the Σ5 (310)[001] symmetric tilt grain boundary in fcc Ir, pulled along its normal at 0 K with the lateral lattice held, 44-site bicrystal 3.9 Å across at its narrowest with boundaries 14 Å apart, 450 eV cutoff, strain counted from the clean bicrystal's length
functional: r²SCAN
most-elongated Ir-Ir bond distance at the stress peak: 2.77 Å
R_void,max at the highest stress, to the nearest nuclear center: 2.3 Å
maximum relative lateral slip of neighbor atoms at the stress maximum: 0.1 Å